DFT results

crystal, symmetry, system, theory, remark, result
single-atom Mn on a suspended graphene monolayer with a 21.8° misorientation tilt grain boundary built from pentagons and heptagons, -, -, rev-vdW-DF2 on r²SCAN+rVV10 geometries, the same calculation in r2SCAN+rVV10 missed its lab check, "binding energy at the most stable site, relative to the free atom (positive = bound) 0.69 eV; transition-state energy for penetration relative to the free atom 3.69 eV; lowest-energy-site energy with respect to an adatom on the pristine monolayer -0.49 eV; ETS for penetration vs. adatom on the pristine sheet 3.89 eV"
one Al atom on free-standing pristine monolayer 1H-MoSe2, -, -, HSE06+rVV10 on r²SCAN+rVV10 geometries, the same calculation in r2SCAN+rVV10 missed its lab check, "binding energy at the most stable site, relative to the free atom (positive = bound) 1.48 eV; transition-state energy for penetration relative to the free atom 0.27 eV"
Y single atom + V_S(top) in free-standing 1H-MoS2 monolayer, -, -, r²SCAN+rVV10, this method missed its lab check, "binding energy at the most stable site, relative to the free atom (positive = bound) 6.02 eV; transition-state energy for penetration relative to the free atom 0.99 eV; most favourable site energy per Y atom relative to bulk Y -1.69 eV; energy of the penetration transition state referenced to bulk Y 5.32 eV; lowest-energy-site energy with respect to an adatom on the pristine monolayer -3.38 eV; ETS for penetration vs. adatom on the pristine sheet 3.63 eV"
copper, Fm-3m, "Cl_Cu + N_i defect complex, 108-site supercell, pair separation 3.84 Å, 1 common host neighbor, N coordinated by 6 Cu", RPBE on rescaled r²SCAN geometries, not checked against measurements, Eb (positive if bound) 0.011 eV
single W atom on unsupported pristine single-layer graphene at 6% equibiaxial tensile strain, -, -, RPBE on r²SCAN+rVV10 geometries, the same calculation in r2SCAN+rVV10 missed its lab check, "binding energy at the most stable site, relative to the free atom (positive = bound) 0.39 eV; transition-state energy for penetration relative to the free atom 2.04 eV"
"one Co atom on free-standing pristine monolayer h-BN, at 2% biaxial tension", -, -, HSE06+rVV10 on r²SCAN+rVV10 geometries, the same calculation in r2SCAN+rVV10 missed its lab check, "binding energy at the most stable site, relative to the free atom (positive = bound) 0.32 eV; transition-state energy for penetration relative to the free atom 5.33 eV"
Ni single atom + V_Se(top) in free-standing GaSe monolayer, -, -, rev-vdW-DF2 on r²SCAN+rVV10 geometries, the same calculation in r2SCAN+rVV10 missed its lab check, "binding energy at the most stable site, relative to the free atom (positive = bound) 5.39 eV; transition-state energy for penetration relative to the free atom -3.14 eV"
one Zn atom on a free-standing trigonal-prismatic (1H) WSe2 monolayer with two adjacent Se top-bottom pairs missing, -, -, RPBE on r²SCAN+rVV10 geometries, the same calculation in r2SCAN+rVV10 missed its lab check, "binding energy at the most stable site, relative to the free atom (positive = bound) 0.15 eV; transition-state energy for penetration relative to the free atom 1.12 eV; lowest-energy-site energy with respect to an adatom on the pristine monolayer -0.28 eV; ETS for penetration vs. adatom on the pristine sheet 0.99 eV"
"single Zr atom on free-standing monolayer 1H-MoS2 with a V_MoS3 vacancy complex (one Mo and three neighbouring S, cut from the upper face)", -, -, rev-vdW-DF2 on r²SCAN+rVV10 geometries, the same calculation in r2SCAN+rVV10 missed its lab check, "binding energy at the most stable site, relative to the free atom (positive = bound) 8.50 eV; lowest-energy-site energy with respect to an adatom on the pristine monolayer -5.10 eV"
one Sc atom on free-standing monolayer 1H-WS2 with one S vacancy in the upper face, -, -, r²SCAN+rVV10, this method missed its lab check, "binding energy at the most stable site, relative to the free atom (positive = bound) 4.94 eV; transition-state energy for penetration relative to the free atom 1.44 eV; most favourable site energy per Sc atom relative to bulk Sc -0.75 eV; energy of the penetration transition state referenced to bulk Sc 5.63 eV; lowest-energy-site energy with respect to an adatom on the pristine monolayer -3.07 eV; ETS for penetration vs. adatom on the pristine sheet 3.30 eV"
lone Cu atom on substrate-free pristine single-layer graphene, -, -, HSE06+rVV10 on r²SCAN+rVV10 geometries, the same calculation in r2SCAN+rVV10 missed its lab check, "binding energy at the most stable site, relative to the free atom (positive = bound) 0.25 eV; transition-state energy for penetration relative to the free atom 9.22 eV"
one Sb atom on free-standing monolayer 1H-WSe2 with a vacancy of one W and all its six Se neighbours, -, -, rev-vdW-DF2 on r²SCAN+rVV10 geometries, the same calculation in r2SCAN+rVV10 missed its lab check; the empty opening is metastable, "binding energy at the most stable site, relative to the free atom (positive = bound) 6.44 eV; lowest-energy-site energy with respect to an adatom on the pristine monolayer -6.15 eV"
one Pd atom on unsupported monolayer h-BN with a di-vacancy defect, -, -, rev-vdW-DF2 on r²SCAN+rVV10 geometries, the same calculation in r2SCAN+rVV10 missed its lab check, "binding energy at the most stable site, relative to the free atom (positive = bound) 5.86 eV; transition-state energy for penetration relative to the free atom -5.07 eV; lowest-energy-site energy with respect to an adatom on the pristine monolayer -4.75 eV; ETS for penetration vs. adatom on the pristine sheet -3.96 eV"
one W adatom on freestanding monolayer h-BN with a ring vacancy of six atoms, -, -, rev-vdW-DF2 on r²SCAN+rVV10 geometries, the same calculation in r2SCAN+rVV10 missed its lab check, "binding energy at the most stable site, relative to the free atom (positive = bound) 7.04 eV; lowest-energy-site energy with respect to an adatom on the pristine monolayer -6.69 eV"
single Ru atom on unsupported pristine single-layer graphene at 2% equibiaxial tensile strain, -, -, RPBE on r²SCAN+rVV10 geometries, the same calculation in r2SCAN+rVV10 missed its lab check, "binding energy at the most stable site, relative to the free atom (positive = bound) 1.17 eV"
"single Ti atom on a pristine 2D GaSe sheet, one monolayer thick and freestanding", -, -, RPBE on r²SCAN+rVV10 geometries, the same calculation in r2SCAN+rVV10 missed its lab check; a lower state that displaces an atom of the sheet isn't counted, "binding energy at the most stable site, relative to the free atom (positive = bound) 2.41 eV"
"one Ru atom on free-standing pristine monolayer 1H-WSe2, at 4% biaxial tension", -, -, r²SCAN+rVV10, this method missed its lab check, "binding energy at the most stable site, relative to the free atom (positive = bound) 3.14 eV; transition-state energy for penetration relative to the free atom -2.08 eV; most favourable site energy per Ru atom relative to bulk Ru 3.53 eV; energy of the penetration transition state referenced to bulk Ru 4.60 eV"
individual Hf atom on a free-standing 1H-MoSe2 membrane with a single-atom Mo vacancy, -, -, HSE06+rVV10 on r²SCAN+rVV10 geometries, the same calculation in r2SCAN+rVV10 missed its lab check, "binding energy at the most stable site, relative to the free atom (positive = bound) 13.98 eV; transition-state energy for penetration relative to the free atom -6.92 eV; lowest-energy-site energy with respect to an adatom on the pristine monolayer -11.77 eV; ETS for penetration vs. adatom on the pristine sheet -4.71 eV"
Ru adatom on free-standing 1L 1H-MoSe2 with a MoSe6 nanopore (one Mo and all six Se bonded to it absent), -, -, HSE06+rVV10 on r²SCAN+rVV10 geometries, the same calculation in r2SCAN+rVV10 missed its lab check; includes a lasting relaxation of the sheet; the empty opening is metastable; a lower state that displaces an atom of the sheet isn't counted, "binding energy at the most stable site, relative to the free atom (positive = bound) 5.36 eV; lowest-energy-site energy with respect to an adatom on the pristine monolayer -3.18 eV"
lone Co atom on a substrate-free pristine hexagonal bilayer SiO2 membrane, -, -, rev-vdW-DF2 on r²SCAN+rVV10 geometries, the same calculation in r2SCAN+rVV10 missed its lab check, "binding energy at the most stable site, relative to the free atom (positive = bound) 0.12 eV; transition-state energy for penetration relative to the free atom -0.09 eV"
aluminum, Fm-3m, "Ti-F complex (substitutional Ti and off-center substitutional F on two Al sites), 108-site cell, d_pair = 4.34 Å, site-to-site distance 4.88 Å, 1 host neighbor in common, CN(F–Al) = 3", RPBE on rescaled r²SCAN geometries, "the same calculation in r2SCAN missed its lab check on indium's pairs in Cu and Ag; takes r2SCAN's k-mesh correction, which is too large for this functional; may include binding to the vacancy beside F; the interaction reaches far, so further shells and periodic images may matter; may not be converged with the k-mesh", Eb (positive if bound) 0.072 eV
one Sb atom on free-standing pristine monolayer 1T-PtS2, -, -, HSE06+rVV10 on r²SCAN+rVV10 geometries, the same calculation in r2SCAN+rVV10 missed its lab check; may not be converged, "binding energy at the most stable site, relative to the free atom (positive = bound) 1.09 eV; transition-state energy for penetration relative to the free atom 1.97 eV"
Fe single atom + V_Se(top) in free-standing 1H-MoSe2 monolayer, -, -, rev-vdW-DF2 on r²SCAN+rVV10 geometries, the same calculation in r2SCAN+rVV10 missed its lab check, "binding energy at the most stable site, relative to the free atom (positive = bound) 3.77 eV; transition-state energy for penetration relative to the free atom -1.09 eV; lowest-energy-site energy with respect to an adatom on the pristine monolayer -1.91 eV; ETS for penetration vs. adatom on the pristine sheet 0.76 eV"
individual Ni atom on a free-standing 1H-TaS2 membrane with a single-atom Ta vacancy, -, -, r²SCAN+rVV10 on rev-vdW-DF2 geometries, "this method missed its lab check; noisy, as this method makes the sheet falsely magnetic", "binding energy at the most stable site, relative to the free atom (positive = bound) 7.53 eV; transition-state energy for penetration relative to the free atom -7.15 eV; lowest-energy-site energy with respect to an adatom on the pristine monolayer -3.54 eV; ETS for penetration vs. adatom on the pristine sheet -3.16 eV"